{"compound": "AgInS2", "space_group": "Fdd2", "experimental value": "AgInS2 (phase not stated): band gap 1.87 eV (approximate)", "method": "HSE06@PBE", "computed bandgap energy [eV]": 1.43}
{"compound": "trigonal La₅YO₉", "space_group": "P3m1", "method": "PBE", "computed bandgap energy [eV]": 3.82}
{"compound": "SiS2", "space_group": "Ibam", "system": "at 8 GPa", "method": "r2SCAN+D3(BJ)", "computed bandgap energy [eV]": 2.48}
{"compound": "BiRu2AsO6", "space_group": "R3", "system": "at 3 GPa", "method": "rev-vdW-DF2", "computed bandgap energy [eV]": 0.00}
{"compound": "monoclinic SbGaSe₂Te", "space_group": "Cm", "method": "PBE+D3(BJ)", "computed bandgap energy [eV]": 0.00}
{"compound": "TiCoAl2", "space_group": "R-3m", "method": "PBE", "computed bandgap energy [eV]": 0.00}
{"compound": "trigonal GaAlN₂", "space_group": "P3m1", "system": "P3m1 order with 17% unlike pairs", "method": "r²SCAN", "computed bandgap energy [eV]": 2.88}
{"compound": "monoclinic WMo₂S₆", "space_group": "Cm", "method": "LAK", "computed bandgap energy [eV]": 0.98}